First-principles data

## Cu4SeO (P-43m)
MACE-MPA-0+D3(BJ) (machine-learned potential) results
remark: doubtful: the cell and its end members may not have kept one structure
energy of mixing from Cu2O and Cu2Se in the Pn-3m structure: 17.02 meV/atom